Relaxed structures from a DFT study of the etch step *Ge + *OH + HCl(g) → *Ge-Cl + H2O(g) (HCl turning OH into H2O; once the site has reacted with 1 HCl) on bare rutile GeO2(110)

They can include metastable forms, forms that only their symmetry keeps from distorting, and reference structures, such as a clean host or a free molecule. Many lattices were held, and may come from another functional. Learned potentials proposed many of the starting structures, and made any amorphous part.

A slab (2 Cl, 48 Ge, 2 H and 96 O atoms), relaxed in r2SCAN+rVV10 with the first 72 atoms held:
148
Lattice="10.6193 0 0 3.3333 10.0826 0 0 0 27.5" pbc="T T F"
O 6.471 0.84 6
O 8.796 2.521 6
O 11.121 4.201 6
O 2.828 5.881 6
O 5.153 7.562 6
O 7.478 9.242 6
Ge 5.308 0 7.066
Ge 7.633 1.681 7.066
Ge 9.959 3.361 7.066
Ge 12.284 5.041 7.066
Ge 3.99 6.722 7.066
Ge 6.316 8.402 7.066
O 8.778 0.096 7.162
O 4.163 1.584 7.163
O 11.103 1.776 7.162
O 6.489 3.264 7.163
O 2.809 3.457 7.162
O 8.814 4.944 7.163
O 5.135 5.137 7.162
O 11.139 6.625 7.163
O 7.46 6.818 7.162
O 2.846 8.305 7.163
O 9.786 8.498 7.162
O 5.171 9.986 7.163
Ge 10.618 0 7.459
Ge 2.324 1.68 7.459
Ge 4.649 3.361 7.459
Ge 6.975 5.041 7.459
Ge 9.3 6.722 7.459
Ge 11.626 8.402 7.459
O 6.47 0.84 8.44
O 8.796 2.52 8.44
O 11.121 4.2 8.44
O 2.827 5.881 8.44
O 5.153 7.561 8.44
O 7.478 9.242 8.44
O 10.617 0 9.256
O 2.323 1.68 9.256
O 4.649 3.361 9.256
O 6.974 5.041 9.256
O 9.299 6.722 9.256
O 11.625 8.402 9.256
Ge 6.47 0.84 10.282
Ge 8.795 2.52 10.282
Ge 11.121 4.2 10.282
Ge 2.827 5.881 10.282
Ge 5.152 7.561 10.282
Ge 7.478 9.242 10.282
O 8.347 0.692 10.391
O 4.593 0.988 10.39
O 10.672 2.372 10.391
O 6.918 2.668 10.39
O 2.378 4.053 10.391
O 9.244 4.349 10.39
O 4.704 5.733 10.391
O 11.569 6.029 10.39
O 7.029 7.413 10.391
O 3.275 7.71 10.39
O 9.355 9.094 10.391
O 5.601 9.39 10.39
Ge 1.161 0.84 10.512
Ge 3.486 2.52 10.512
Ge 5.811 4.201 10.512
Ge 8.137 5.881 10.512
Ge 10.462 7.562 10.512
Ge 12.788 9.242 10.512
O 10.617 -0.001 11.677
O 2.323 1.68 11.677
O 4.649 3.36 11.677
O 6.974 5.041 11.677
O 9.3 6.721 11.677
O 11.625 8.402 11.677
O 2.84 5.905 12.25
O 7.451 9.238 12.25
O 6.498 0.844 12.25
O 8.8 2.514 12.276
O 11.108 4.176 12.25
O 5.148 7.568 12.276
Ge 5.308 -0.001 13.376
Ge 12.284 5.04 13.376
O 4.207 1.537 13.507
Ge 7.649 1.7 13.478
O 6.522 3.217 13.546
Ge 9.934 3.352 13.478
O 2.78 3.512 13.506
O 8.848 4.897 13.546
O 5.101 5.183 13.546
O 11.169 6.569 13.507
Ge 4.014 6.729 13.477
O 7.427 6.864 13.546
Ge 6.3 8.381 13.477
O 9.742 8.544 13.506
Ge 10.617 -0.001 13.623
O 8.754 0.141 13.569
Ge 2.336 1.689 13.583
O 11.067 1.813 13.569
Ge 4.652 3.362 13.643
Ge 9.297 6.719 13.643
O 2.881 8.268 13.57
Ge 11.612 8.392 13.583
O 5.195 9.94 13.57
Ge 6.974 5.04 13.656
O 6.453 0.823 14.656
O 11.142 4.212 14.656
O 2.807 5.868 14.656
O 7.496 9.257 14.655
O 8.794 2.523 14.757
O 5.156 7.557 14.757
O 2.391 1.729 15.418
O 11.558 8.353 15.418
O 4.648 3.36 15.497
O 6.974 5.042 15.501
O 9.301 6.722 15.497
O 10.617 0 15.579
Ge 6.47 0.828 16.446
Ge 11.132 4.198 16.447
Ge 2.817 5.883 16.446
Ge 7.479 9.252 16.446
Ge 1.286 0.93 16.637
Ge 12.663 9.151 16.637
O 8.319 0.663 16.656
O 10.709 2.39 16.656
Ge 8.802 2.512 16.731
O 6.928 2.578 16.74
O 9.327 4.311 16.74
O 4.621 5.77 16.743
O 7.021 7.503 16.743
Ge 5.147 7.569 16.73
O 3.24 7.691 16.655
O 5.631 9.419 16.655
O 4.632 0.939 16.766
O 2.346 4.104 16.766
O 11.604 5.978 16.766
O 9.317 9.141 16.766
Ge 3.533 2.554 16.879
Ge 5.816 4.203 16.859
Ge 8.134 5.878 16.859
Ge 10.416 7.527 16.879
O 2.32 1.678 17.886
O 6.975 5.04 17.93
O 11.628 8.405 17.886
O 4.669 3.373 17.963
O 9.282 6.706 17.964
O 3.332 10.081 18.099
H 10.121 0.687 18.658
H 3.831 9.392 18.656
Cl 8.957 2.297 18.992
Cl 4.991 7.787 18.993

A slab (2 Cl, 48 Ge, 2 H and 96 O atoms), relaxed in r2SCAN+rVV10 with the first 72 atoms held:
148
Lattice="10.6193 0 0 3.3333 10.0826 0 0 0 27.5" pbc="T T F"
O 6.471 0.84 6
O 8.796 2.521 6
O 11.121 4.201 6
O 2.828 5.881 6
O 5.153 7.562 6
O 7.478 9.242 6
Ge 5.308 0 7.066
Ge 7.633 1.681 7.066
Ge 9.959 3.361 7.066
Ge 12.284 5.041 7.066
Ge 3.99 6.722 7.066
Ge 6.316 8.402 7.066
O 8.778 0.096 7.162
O 4.163 1.584 7.163
O 11.103 1.776 7.162
O 6.489 3.264 7.163
O 2.809 3.457 7.162
O 8.814 4.944 7.163
O 5.135 5.137 7.162
O 11.139 6.625 7.163
O 7.46 6.818 7.162
O 2.846 8.305 7.163
O 9.786 8.498 7.162
O 5.171 9.986 7.163
Ge 10.618 0 7.459
Ge 2.324 1.68 7.459
Ge 4.649 3.361 7.459
Ge 6.975 5.041 7.459
Ge 9.3 6.722 7.459
Ge 11.626 8.402 7.459
O 6.47 0.84 8.44
O 8.796 2.52 8.44
O 11.121 4.2 8.44
O 2.827 5.881 8.44
O 5.153 7.561 8.44
O 7.478 9.242 8.44
O 10.617 0 9.256
O 2.323 1.68 9.256
O 4.649 3.361 9.256
O 6.974 5.041 9.256
O 9.299 6.722 9.256
O 11.625 8.402 9.256
Ge 6.47 0.84 10.282
Ge 8.795 2.52 10.282
Ge 11.121 4.2 10.282
Ge 2.827 5.881 10.282
Ge 5.152 7.561 10.282
Ge 7.478 9.242 10.282
O 8.347 0.692 10.391
O 4.593 0.988 10.39
O 10.672 2.372 10.391
O 6.918 2.668 10.39
O 2.378 4.053 10.391
O 9.244 4.349 10.39
O 4.704 5.733 10.391
O 11.569 6.029 10.39
O 7.029 7.413 10.391
O 3.275 7.71 10.39
O 9.355 9.094 10.391
O 5.601 9.39 10.39
Ge 1.161 0.84 10.512
Ge 3.486 2.52 10.512
Ge 5.811 4.201 10.512
Ge 8.137 5.881 10.512
Ge 10.462 7.562 10.512
Ge 12.788 9.242 10.512
O 10.617 -0.001 11.677
O 2.323 1.68 11.677
O 4.649 3.36 11.677
O 6.974 5.041 11.677
O 9.3 6.721 11.677
O 11.625 8.402 11.677
O 2.832 5.89 12.245
O 7.469 9.24 12.245
O 6.496 0.847 12.252
O 8.799 2.515 12.275
O 11.106 4.178 12.252
O 5.152 7.562 12.26
Ge 5.315 0.004 13.386
Ge 12.277 5.035 13.386
Ge 3.999 6.72 13.434
Ge 6.314 8.393 13.434
O 4.203 1.534 13.514
Ge 7.653 1.699 13.478
O 6.52 3.218 13.545
Ge 9.934 3.347 13.478
O 2.776 3.509 13.522
O 8.847 4.9 13.545
O 5.097 5.188 13.541
O 11.174 6.571 13.514
O 7.424 6.869 13.542
O 2.887 8.257 13.547
O 9.747 8.546 13.522
O 5.203 9.931 13.547
O 8.753 0.139 13.563
Ge 2.332 1.682 13.606
O 11.07 1.813 13.563
Ge 4.65 3.36 13.643
Ge 9.3 6.72 13.644
Ge 11.62 8.394 13.607
Ge 3.333 10.08 13.631
Ge 6.976 5.039 13.652
O 6.45 0.827 14.657
O 11.139 4.216 14.657
O 2.816 5.879 14.66
O 5.154 7.56 14.706
O 7.484 9.252 14.66
O 8.793 2.525 14.756
O 2.372 1.683 15.45
O 4.641 3.359 15.493
O 6.969 5.049 15.496
O 9.304 6.728 15.494
O 11.608 8.356 15.451
O 3.348 10.059 15.532
Ge 6.47 0.828 16.447
Ge 11.133 4.198 16.446
Ge 2.824 5.882 16.452
Ge 5.16 7.552 16.543
Ge 7.479 9.246 16.452
O 8.306 0.674 16.653
Ge 1.228 0.894 16.72
O 10.702 2.406 16.654
Ge 8.798 2.517 16.747
O 6.918 2.585 16.722
O 9.324 4.324 16.723
O 3.29 7.683 16.729
Ge 12.715 9.196 16.72
O 5.623 9.369 16.728
O 4.628 0.93 16.772
O 2.349 4.102 16.759
O 4.645 5.777 16.751
O 11.614 5.979 16.772
O 7.007 7.483 16.75
O 9.318 9.138 16.76
Ge 3.512 2.534 16.874
Ge 5.821 4.184 16.856
Ge 8.15 5.867 16.857
Ge 10.441 7.542 16.874
O 2.32 1.669 17.909
O 6.975 5.04 17.928
O 11.637 8.402 17.91
O 4.654 3.373 17.953
O 9.286 6.722 17.953
O 3.336 10.076 17.968
H 10.149 0.648 18.543
Cl 8.91 2.359 18.986
H 4.305 8.736 19.077
Cl 5.062 7.688 19.239

A slab (2 Cl, 48 Ge and 95 O atoms), relaxed in r2SCAN+rVV10 with the first 72 atoms held:
145
Lattice="10.6193 0 0 3.3333 10.0826 0 0 0 27.5" pbc="T T F"
O 6.471 0.84 6
O 8.796 2.521 6
O 11.121 4.201 6
O 2.828 5.881 6
O 5.153 7.562 6
O 7.478 9.242 6
Ge 5.308 0 7.066
Ge 7.633 1.681 7.066
Ge 9.959 3.361 7.066
Ge 12.284 5.041 7.066
Ge 3.99 6.722 7.066
Ge 6.316 8.402 7.066
O 8.778 0.096 7.162
O 4.163 1.584 7.163
O 11.103 1.776 7.162
O 6.489 3.264 7.163
O 2.809 3.457 7.162
O 8.814 4.944 7.163
O 5.135 5.137 7.162
O 11.139 6.625 7.163
O 7.46 6.818 7.162
O 2.846 8.305 7.163
O 9.786 8.498 7.162
O 5.171 9.986 7.163
Ge 10.618 0 7.459
Ge 2.324 1.68 7.459
Ge 4.649 3.361 7.459
Ge 6.975 5.041 7.459
Ge 9.3 6.722 7.459
Ge 11.626 8.402 7.459
O 6.47 0.84 8.44
O 8.796 2.52 8.44
O 11.121 4.2 8.44
O 2.827 5.881 8.44
O 5.153 7.561 8.44
O 7.478 9.242 8.44
O 10.617 0 9.256
O 2.323 1.68 9.256
O 4.649 3.361 9.256
O 6.974 5.041 9.256
O 9.299 6.722 9.256
O 11.625 8.402 9.256
Ge 6.47 0.84 10.282
Ge 8.795 2.52 10.282
Ge 11.121 4.2 10.282
Ge 2.827 5.881 10.282
Ge 5.152 7.561 10.282
Ge 7.478 9.242 10.282
O 8.347 0.692 10.391
O 4.593 0.988 10.39
O 10.672 2.372 10.391
O 6.918 2.668 10.39
O 2.378 4.053 10.391
O 9.244 4.349 10.39
O 4.704 5.733 10.391
O 11.569 6.029 10.39
O 7.029 7.413 10.391
O 3.275 7.71 10.39
O 9.355 9.094 10.391
O 5.601 9.39 10.39
Ge 1.161 0.84 10.512
Ge 3.486 2.52 10.512
Ge 5.811 4.201 10.512
Ge 8.137 5.881 10.512
Ge 10.462 7.562 10.512
Ge 12.788 9.242 10.512
O 10.617 -0.001 11.677
O 2.323 1.68 11.677
O 4.649 3.36 11.677
O 6.974 5.041 11.677
O 9.3 6.721 11.677
O 11.625 8.402 11.677
O 6.507 0.841 12.254
O 8.805 2.508 12.277
O 11.108 4.167 12.254
O 2.839 5.917 12.254
O 5.143 7.576 12.277
O 7.441 9.242 12.254
Ge 5.307 0.001 13.378
Ge 12.284 5.041 13.377
O 4.208 1.54 13.498
Ge 7.65 1.71 13.495
O 6.52 3.219 13.545
Ge 9.924 3.353 13.495
O 2.782 3.515 13.497
O 8.847 4.9 13.545
O 5.102 5.183 13.543
O 11.166 6.568 13.499
Ge 4.024 6.729 13.494
O 7.428 6.864 13.544
Ge 6.297 8.373 13.495
O 9.739 8.543 13.497
Ge 10.617 0 13.579
O 8.765 0.139 13.595
Ge 2.341 1.695 13.571
O 11.065 1.802 13.595
Ge 4.653 3.364 13.647
Ge 9.295 6.719 13.647
O 2.882 8.281 13.596
Ge 11.606 8.388 13.572
O 5.183 9.943 13.596
Ge 6.974 5.042 13.661
O 6.454 0.818 14.658
O 11.147 4.21 14.658
O 2.801 5.873 14.658
O 7.495 9.265 14.658
O 8.797 2.519 14.762
O 5.151 7.563 14.762
O 2.418 1.752 15.398
O 11.528 8.334 15.399
O 4.648 3.363 15.5
O 6.973 5.042 15.498
O 9.298 6.722 15.5
O 10.616 0.001 15.759
Ge 6.467 0.835 16.455
Ge 11.127 4.203 16.454
Ge 2.82 5.884 16.453
Ge 7.479 9.251 16.454
Ge 1.344 0.975 16.594
Ge 12.603 9.111 16.595
O 8.308 0.649 16.669
O 10.726 2.396 16.668
O 6.925 2.581 16.721
O 9.325 4.316 16.721
O 4.622 5.769 16.722
O 7.022 7.504 16.721
O 3.221 7.689 16.667
O 5.639 9.436 16.665
O 4.633 0.946 16.767
Ge 8.806 2.506 16.821
O 2.349 4.107 16.769
O 11.598 5.979 16.767
Ge 5.142 7.579 16.82
O 9.314 9.14 16.77
Ge 3.555 2.573 16.896
Ge 5.821 4.21 16.86
Ge 8.126 5.875 16.86
Ge 10.392 7.513 16.897
O 2.327 1.684 17.889
O 6.974 5.043 17.931
O 11.621 8.399 17.89
O 4.681 3.386 17.977
O 9.266 6.699 17.978
Cl 8.924 2.343 18.991
Cl 5.025 7.744 18.99
